First-principles data

Formula & Space group & Case & Functional & Remark & Substitution energy [eV] \\
\hline
CuBS$_{2}$ & I$\bar{4}$2d & substitutional Se on the Cu site, 1 out of 8 & HSE06 & doubtful: it includes the strain energy of another functional's geometry & 4.15 \\